Simulation summary

We ran r2SCAN+rVV10 on an I atom (bonded to In; accepting 2 H bonds from O; one of 3 alike) of intact adsorbed InI3 on hydroxylated α-Al2O3(0001) surface with 15.3 bridging OH groups per nm² (surface coverage 0.73 nm⁻²) and found that its iodine–indium bond length is 2.84 angstrom, its minimum H-to-acceptor distance in H-bonds accepted from oxygen donors is 2.66 angstrom and its z − z(top heavy atom of the adsorbate-free surface) is 3.0 angstrom.